Crystal, System, Theory, Remark, Result
amorphous Ga-Zn oxide (Ga:Zn = 5:1), "Ga atom (bonded to 5 O; to 4 O without the defect; 3.67 Å from the defect) at an O vacancy (charge 0; the missing O was bonded to 3 Ga; nearest metals Ga at 1.4 Å, Ga at 1.6 Å, Ga at 2.6 Å, Ga at 3.3 Å and Ga at 3.3 Å)", LAK on r2SCAN geometries, such values missed their lab check; a learned potential made the glass; includes a lasting rearrangement of the glass, C_Q (e²qQ/h) of ⁷¹Ga -19.5 MHz
In-Ga-O in the amorphous phase (In:Ga at. ratio 1:2), "Ga atom (bonded to 4 O; to 6 O without the defect; 2.18 Å from the defect) at an O vacancy with one H 3.4 Å away (charge +1; as H on metal; the missing O was bonded to 1 In and 3 Ga; the metals nearest to the vacant site are Ga at 1.8 Å, Ga at 2.0 Å, Ga at 2.2 Å, In at 2.7 Å and Ga at 3.3 Å)", r²SCAN, such values missed their lab check; a learned potential made the glass, C_Q (e²qQ/h) of ⁷¹Ga 16.4 MHz; quadrupolar asymmetry parameter ηQ 0.67
amorphous indium gallium zinc oxide with an atomic ratio of In:Ga:Zn = 3:2:1, "Ga atom (bonded to 4 O; 3.46 Å from the defect) at interstitial H (charge -1; as H on metal; nearest metals In at 1.8 Å, Zn at 2.1 Å, Ga at 2.7 Å, Zn at 3.1 Å and Ga at 3.5 Å)", r²SCAN, such values missed their lab check; a learned potential made the glass; usually not the lowest form at this charge, C_Q (e²qQ/h) of ⁷¹Ga 11.1 MHz; quadrupolar asymmetry parameter ηQ 0.55
In-Ga-O in the amorphous phase (In:Ga at. ratio 1:5), "Ga atom (with a share of the trapped electrons; neighbours O at 1.86, 1.88 and 1.91 Å; nearest metal Ga at 2.38 Å; 1.92 Å from the defect) at an O vacancy holding one H (charge -1; as H on metal; the missing O was bonded to 3 Ga; nearest metals Ga at 1.4 Å, Ga at 1.9 Å, Ga at 2.0 Å, Ga at 3.2 Å and Ga at 3.5 Å)", LAK on r2SCAN geometries, "such values missed their lab check; a learned potential made the glass; metals trap two of the electrons, and in HSE06 such forms are almost never as stable as charge +1", C_Q (e²qQ/h) of ⁷¹Ga -30.9 MHz; quadrupolar asymmetry parameter ηQ 0.48
amorphous In-Ga-Zn oxide (In:Ga:Zn = 4:1:1), "Ga atom (with a share of the trapped electrons; neighbours O at 1.91, 1.92 and 1.95 Å; nearest metal In at 2.82 Å; 2.52 Å from the defect) at an O vacancy holding one H (charge -1; as H on metal; the missing O was bonded to 2 In, 1 Ga and 1 Zn; nearest metals Zn at 2.0 Å, In at 2.2 Å, In at 2.3 Å, Ga at 2.5 Å and Ga at 3.3 Å)", LAK on r2SCAN geometries, "such values missed their lab check; a learned potential made the glass; it may ionize in a larger cell; metals trap two of the electrons, and in HSE06 such forms are almost never as stable as charge +1; the sign means little, as η is near 1", C_Q (e²qQ/h) of ⁷¹Ga 14.1 MHz; quadrupolar asymmetry parameter ηQ 0.92
amorphous In-Ga oxide (In:Ga = 1:1), "Ga atom (bonded to 4 O; 2.95 Å from the defect) at an O vacancy holding two H (charge 0; as two H on metals; the missing O was bonded to 2 In and 1 Ga; nearest metals Ga at 1.7 Å, In at 2.2 Å, In at 2.2 Å, In at 3.6 Å and Ga at 3.7 Å)", LAK on r2SCAN geometries, such values missed their lab check; a learned potential made the glass, C_Q (e²qQ/h) of ⁷¹Ga 19.9 MHz
amorphous indium gallium zinc oxide with an atomic ratio of In:Ga:Zn = 2:3:1, "Ga atom (bonded to 4 O; 3.98 Å from the defect) at interstitial H (charge -1; as H on metal; nearest metals In at 1.7 Å, Zn at 2.7 Å, Zn at 2.9 Å, Ga at 3.3 Å and Ga at 3.8 Å)", LAK on r2SCAN geometries, such values missed their lab check; a learned potential made the glass; usually not the lowest form at this charge; includes a lasting rearrangement of the glass, C_Q (e²qQ/h) of ⁷¹Ga -9.0 MHz
Ga₂O₃ with an amorphous structure, "Ga atom (neighbours O at 1.90, 1.90, 1.95, 1.95 and 1.96 Å; nearest metal Ga at 2.97 Å; 3.22 Å from the defect) at interstitial H (charge +1; as a hydroxyl; nearest metals Ga at 2.5 Å, Ga at 2.5 Å, Ga at 2.7 Å, Ga at 2.9 Å and Ga at 3.1 Å)", LAK on r2SCAN geometries, such values missed their lab check; a learned potential made the glass, C_Q (e²qQ/h) of ⁷¹Ga -6.4 MHz; quadrupolar asymmetry parameter ηQ 0.50
In-Ga-O in the amorphous phase (In:Ga at. ratio 2:1), "Ga atom (bonded to 5 O; to 4 O without the defect; 3.05 Å from the defect) at an O vacancy (charge 0; the missing O was bonded to 2 In and 1 Ga; nearest metals Ga at 1.7 Å, In at 1.9 Å, In at 2.4 Å, In at 3.0 Å and Ga at 3.1 Å)", LAK on r2SCAN geometries, such values missed their lab check; a learned potential made the glass, C_Q (e²qQ/h) of ⁷¹Ga -17.9 MHz
amorphous indium gallium zinc oxide with an atomic ratio of In:Ga:Zn = 3:1:2, "Ga atom (bonded to 4 O; 3.43 Å from the defect) at an O vacancy holding one H (charge -1; as H on metal; the missing O was bonded to 1 In and 2 Zn; nearest metals Zn at 1.8 Å, Zn at 2.0 Å, In at 2.1 Å, In at 3.3 Å and Ga at 3.4 Å)", LAK on r2SCAN geometries, "such values missed their lab check; a learned potential made the glass; it may ionize in a larger cell; metals trap two of the electrons, and in HSE06 such forms are almost never as stable as charge +1", C_Q (e²qQ/h) of ⁷¹Ga 22.0 MHz
amorphous InGaZnO4 (cooled at 3 K/ps), "Ga atom (bonded to 4 O; 3.93 Å from the defect) at an O vacancy holding two H (charge 0; as two H on metals; the missing O was bonded to 2 In and 2 Zn; nearest metals In at 2.0 Å, Zn at 2.0 Å, Zn at 2.2 Å, In at 2.7 Å and Ga at 3.3 Å)", LAK on r2SCAN geometries, such values missed their lab check; a learned potential made the glass, C_Q (e²qQ/h) of ⁷¹Ga -20.4 MHz
amorphous indium gallium zinc oxide with an atomic ratio of In:Ga:Zn = 1:2:1, "Ga atom (bonded to 4 O; 3.29 Å from the defect) at interstitial H (charge +1; as a hydroxyl; nearest metals Ga at 2.4 Å, Ga at 2.4 Å, Zn at 2.6 Å, Zn at 2.7 Å and In at 2.8 Å)", r²SCAN, such values missed their lab check; a learned potential made the glass, C_Q (e²qQ/h) of ⁷¹Ga -19.7 MHz; quadrupolar asymmetry parameter ηQ 0.63